Calculated properties

Ni₅Ir [P6̄2m], (0001)-plane biaxial strain: +1.5%; MACE-MPA-0 (machine-learned potential); total energy per atom referenced to zero strain: 7.013 meV/atom; mean biaxial stress (tension positive): 6.219 GPa
Y₃La₅Sb₈ [R3̄m], (0001)-plane biaxial strain: +1.5%; HSE06; calculated energy gap: 0.0 eV